{"compound": "Mg2Cd3Se5", "space_group": "I-4m2", "method": "PBEsol-1/2", "Eg (PBEsol-1/2) [eV]": 2.70}